crystal, space group, case, theory, remark, result
ZrAg2, No. 139, "Ti dopant on a Zr site, substitution level 1/9", DFT-PBEsol, -, density of states N(E) averaged over approximately EF ± 0.4 eV 0.550 states/eV per atom; near-EF spin polarization 3.97 %; total spin moment per cell 0.515 μ_B; maximum spin magnetic moment on a single atom 0.647 μ_B
Ti12AgZn3, No. 123, -, DFT-r2SCAN, -, density of states N(E) averaged over approximately EF ± 0.4 eV 1.230 states/eV per atom
Nb3Ir, No. 223, -, DFT-HSE06, -, density of states N(E) averaged over approximately EF ± 0.4 eV 0.498 states/eV per atom
Ca5Zn3, Fmmm, "Mg substituting for Zn (site 2 of 3), 1 in 12", DFT-HSE06, -, density of states N(E) averaged over approximately EF ± 0.4 eV 0.679 states/eV per atom
MgPt2Al, No. 123, "neutral vacant Al site, calculated in a cell of 32 atoms", MGGAC, -, density of states N(E) averaged over approximately EF ± 0.4 eV 0.212 states/eV per atom
SrNiAs2, No. 15, -, DFT-PBEsol, -, density of states N(E) averaged over approximately EF ± 0.4 eV 0.400 states/eV per atom
awaruite (Ni3Fe), -, "Ti dopant on a Fe site, 11.1% Ti doping", DFT-PBEsol, -, density of states N(E) averaged over approximately EF ± 0.4 eV 0.863 states/eV per atom; near-EF spin polarization -51.49 %; total spin moment per cell 37.83 μ_B; maximum spin magnetic moment on a single atom 2.901 μ_B
TaNb14Rh, No. 123, -, r2SCAN+SOC, -, density of states N(E) averaged over approximately EF ± 0.4 eV 1.116 states/eV per atom
SrMg3Cu, No. 11, "neutral vacant Sr site, calculated in a cell of 60 atoms", DFT-r2SCAN, -, density of states N(E) averaged over approximately EF ± 0.4 eV 0.512 states/eV per atom
PtNi3Al4, No. 139, "neutral Al antisite on the Pt site, calculated in a cell of 32 atoms", TASK, -, density of states N(E) averaged over approximately EF ± 0.4 eV 0.337 states/eV per atom
LaScAl2, No. 225, "neutral vacant La site, calculated in a cell of 32 atoms", r2SCAN+SOC, -, density of states N(E) averaged over approximately EF ± 0.4 eV 0.600 states/eV per atom
Cu3Au-type NbIr3, -, "Sb dopant on an Ir site, substitution level 1/24", DFT-HSE06, -, density of states N(E) averaged over approximately EF ± 0.4 eV 0.266 states/eV per atom
Zr5Zn2Sn, No. 69, "neutral vacant Sn site, calculated in a cell of 32 atoms", DFT-PBEsol, -, density of states N(E) averaged over approximately EF ± 0.4 eV 1.331 states/eV per atom
Mn2B, No. 140, "Co dopant on a Mn site, substitution level 1/16", DFT-r2SCAN, doubtful, density of states N(E) averaged over approximately EF ± 0.4 eV 0.592 states/eV per atom; near-EF spin polarization -0.13 %; total spin moment per cell 7.801 μ_B; maximum spin magnetic moment on a single atom 2.522 μ_B
L12 Pt3Al, -, -, OFR2, -, density of states N(E) averaged over approximately EF ± 0.4 eV 0.585 states/eV per atom
Mg6In2N, No. 123, "Sn dopant on an In site, substitution level 1/8", DFT (LDA), -, density of states N(E) averaged over approximately EF ± 0.4 eV 0.331 states/eV per atom
La2Pd4As3Te, No. 115, "Bi dopant on an As site (4-fold site), 16.7% Bi doping", r2SCAN+SOC, -, density of states N(E) averaged over approximately EF ± 0.4 eV 0.439 states/eV per atom
In2Te3, No. 12, -, rev-vdW-DF2, -, density of states N(E) averaged over approximately EF ± 0.4 eV 0.394 states/eV per atom
MgLa5Sc2, I4mm, "neutral Mg interstitial, 32-atom cell", DFT-HSE06, -, density of states N(E) averaged over approximately EF ± 0.4 eV 0.989 states/eV per atom
ScAgZn2, No. 225, "La dopant on a Sc site, substitution level 1/8", WC, -, density of states N(E) averaged over approximately EF ± 0.4 eV 0.417 states/eV per atom
Mg6IrBi2, No. 157, "Mn dopant on an Ir site, substitution level 1/6", DFT-PBEsol, -, density of states N(E) averaged over approximately EF ± 0.4 eV 0.331 states/eV per atom; near-EF spin polarization -2.26 %; maximum spin magnetic moment on a single atom 3.068 μ_B
Ca2RuIr3Si4, P-4m2, -, vdW-DF-C09, -, density of states N(E) averaged over approximately EF ± 0.4 eV 0.457 states/eV per atom
Nb2WVS8, No. 25, "neutral vanadium antisite on the Nb site (site 1 of 2), calculated in a cell of 24 atoms", SCAN+rVV10, -, density of states N(E) averaged over approximately EF ± 0.4 eV 0.352 states/eV per atom; near-EF spin polarization -10.40 %; total spin moment per cell 3.948 μ_B; maximum spin magnetic moment on a single atom 1.416 μ_B
HfCoSi, No. 129, -, DFT-r2SCAN, -, density of states N(E) averaged over approximately EF ± 0.4 eV 0.569 states/eV per atom
Ga3Al2N4P, No. 8, -, SOGGA, -, density of states N(E) averaged over approximately EF ± 0.4 eV 0.096 states/eV per atom
Hf2RhAu3, No. 99, -, HISS, -, density of states N(E) averaged over approximately EF ± 0.4 eV 0.308 states/eV per atom
Ca3Au2Zn2Sb4, No. 164, "neutral Sb antisite on the Zn site, calculated in a cell of 44 atoms", DFT-HSE06, -, density of states N(E) averaged over approximately EF ± 0.4 eV 0.115 states/eV per atom
HfZn3Ga3, No. 166, "Sn dopant on a Ga site, substitution level 1/12", DFT-PBEsol, -, density of states N(E) averaged over approximately EF ± 0.4 eV 0.258 states/eV per atom
Sc5CN4, No. 87, "neutral vacant N site, calculated in a cell of 30 atoms", TM, "doubtful: the average over energy may be far from the value at the Fermi level itself, and can even change the other way", density of states N(E) averaged over approximately EF ± 0.4 eV 0.169 states/eV per atom
CV2, No. 164, "Ge dopant on a C site, substitution level 1/9", DFT-r2SCAN, -, density of states N(E) averaged over approximately EF ± 0.4 eV 0.616 states/eV per atom
Zr2Sn3S5Se5, No. 1, "Cl dopant on a S site (site 1 of 5), substitution level 1/10", rVV10, -, density of states N(E) averaged over approximately EF ± 0.4 eV 0.183 states/eV per atom
Nb6FeRh, No. 200, "Ag dopant on a Rh site, substitution level 1/4", r2SCAN+rVV10, "doubtful: the average over energy may be far from the value at the Fermi level itself, and can even change the other way", density of states N(E) averaged over approximately EF ± 0.4 eV 0.782 states/eV per atom